DFT results

| Compound | Space group | Functional | Remark | Highest phonon wavenumber at q = 0 (without LO–TO splitting) [1/cm] |
|---|---|---|---|---|
| Al4NP2As | P-4m2 | DFT (r2SCAN) | without LO-TO splitting | 529 |